Simulation summary

With PBEsol, we obtain for Ag2Pd2Ni (space group P2/m) a magnetization M of 0.14 μ_B/atom. With PBEsol, we obtain for HgZn4S4Te (space group R3m) (remark: without LO-TO splitting) a highest phonon wavenumber at q = 0 (without LO–TO splitting) of 332 cm-1.